Ti3MoGa2 in P4/mmm, (110) surface, 11.3 Å film; r2SCAN-L; density of states within about 0.2 eV of the Fermi energy 0.899 states/eV per atom
MgTiCuIn intermetallic in P4mm, No. 99, (110)-oriented surface, 10.7 Å film; r²SCAN; density of states within about 0.2 eV of the Fermi energy 0.917 states/eV per atom
SnGe3C2 in P3m1, No. 156; r2SCAN+D3(BJ)+SOC; density of states within about 0.2 eV of the Fermi energy 0.105 states/eV per atom
scandium nickel germanide (ScNi2Ge2) in I4/mmm, No. 139, (100)-oriented surface, 7.7 Å film; r2SCAN+rVV10; density of states within about 0.2 eV of the Fermi energy 0.704 states/eV per atom
Mg3Zr4 intermetallic in P6_3/m, No. 176, (0001)-oriented surface, 7.5 Å film; HSE; density of states within about 0.2 eV of the Fermi energy 0.790 states/eV per atom
calcium ruthenium cobalt silicide (CaRuCoSi2) in I-4m2, No. 119, (100)-oriented surface, 6.0 Å film; MS-B86bl; density of states within about 0.2 eV of the Fermi energy 0.704 states/eV per atom
MgLaCu in P-62m, (10-10) surface, 19.8 Å film; EV93; density of states within about 0.2 eV of the Fermi energy 1.040 states/eV per atom
La3RhAu intermetallic in Cmcm, No. 63, (110)-oriented surface, 11.7 Å film; HSE; density of states within about 0.2 eV of the Fermi energy 0.807 states/eV per atom
In4Bi intermetallic in C2/m, No. 12, (010)-oriented surface, 7.0 Å film; r²SCAN; density of states within about 0.2 eV of the Fermi energy 0.425 states/eV per atom
thorium germanide (Th2Ge), film with its surfaces parallel to the (101) planes, about 12 Å thick, with Sn for the outermost Ge; HSE; density of states within about 0.2 eV of the Fermi energy 0.825 states/eV per atom
Ru4GeSi3 in P4/mmm, (110) surface, 6.2 Å film; GGA-PBEsol; density of states within about 0.2 eV of the Fermi energy 0.581 states/eV per atom
PtAg2Cu4 intermetallic in R3m, No. 160; N12; density of states within about 0.2 eV of the Fermi energy 0.309 states/eV per atom
magnesium palladium arsenide (MgPd2As) in Cmcm, No. 63; DFT-LDA; density of states within about 0.2 eV of the Fermi energy 0.375 states/eV per atom
Ti2MoAu intermetallic in Fm-3m, No. 225, (110)-oriented surface, 8.9 Å film; r²SCAN; density of states within about 0.2 eV of the Fermi energy 0.832 states/eV per atom
Ti4NbGa3 intermetallic in I4/mmm, No. 139; r2SCAN+SOC; density of states within about 0.2 eV of the Fermi energy 0.440 states/eV per atom
yttrium platinum silicide (Y2PtSi) in P2_1/m, No. 11; HSE; density of states within about 0.2 eV of the Fermi energy 0.199 states/eV per atom
Hf4AlC2Te in P-6m2; r2SCAN+SOC; density of states within about 0.2 eV of the Fermi energy 0.186 states/eV per atom
Sc4Rh2Ga in R-3m, (0001) surface, 7.3 Å film; r²SCAN; density of states within about 0.2 eV of the Fermi energy 0.467 states/eV per atom
AuCu3Al2 intermetallic in I4_1/amd, No. 141, (001)-oriented surface, 11.5 Å film; r2SCAN+rVV10 (remark: doubtful); density of states within about 0.2 eV of the Fermi energy 0.376 states/eV per atom
MnCu2Zn6 in C2/m, (010) surface, 3.8 Å film; HSE (remark: not the ground state); density of states within about 0.2 eV of the Fermi energy 0.344 states/eV per atom; largest atomic spin magnetic moment 4.304 μB
FeGa2Al6 intermetallic, film with its surfaces parallel to the (10-10) planes, about 12 Å thick (on the ordered crystal's own axes), with Tl for the outermost Al; SOGGA; density of states within about 0.2 eV of the Fermi energy 0.399 states/eV per atom; spin polarisation of the electronic states near the Fermi level -1.84 %; largest atomic spin magnetic moment 0.465 μB
hafnium zirconium titanium nitride (HfZr2Ti2N5) in Immm, No. 71; HSE; density of states within about 0.2 eV of the Fermi energy 0.323 states/eV per atom
lanthanum iridium tin antimonide (LaIr2SnSb) in P4/nmm, No. 129, (100)-oriented surface, 8.8 Å film; r²SCAN; density of states within about 0.2 eV of the Fermi energy 0.601 states/eV per atom
Fe4CoPt3 intermetallic in I4/mmm, No. 139, (100)-oriented surface, 5.6 Å film; GGA-PBEsol; density of states within about 0.2 eV of the Fermi energy 1.111 states/eV per atom; spin polarisation of the electronic states near the Fermi level -59.29 %; largest atomic spin magnetic moment 3.086 μB